Simulation summary

gas-phase dissociative electron attachment e⁻ + TiCpMe3 → TiMe3⁻ + Cp | r2SCAN-D4//ωB97X-D3(BJ) (remark: not checked against measurements; a ground state's spin is unsure) | thermochemical reaction threshold ΔE(0 K) 3.34 eV
gas-phase dissociative ionization e⁻ + Te(NHMe)2 → Te(NHMe)⁺ + NHMe + 2 e⁻ | r2SCAN-D4//ωB97X-D3(BJ) (remark: not checked against measurements; a ground state's spin is unsure) | thermochemical reaction threshold ΔE(0 K) 9.53 eV
the gas-phase dissociative ionization e⁻ + GeH2(NH2) → GeH2 + NH2⁺ + 2 e⁻ | CCSD(T)//ωB97X-D3(BJ) (remark: not checked against measurements) | thermochemical reaction threshold ΔE(0 K) 13.65 eV
gas-phase dissociative electron attachment e⁻ + SiH3Ph → SiH2Ph + H⁻ | PBE0-D3(BJ)//ωB97X-D3(BJ) (remark: not checked against measurements) | thermochemical reaction threshold ΔE(0 K) 3.03 eV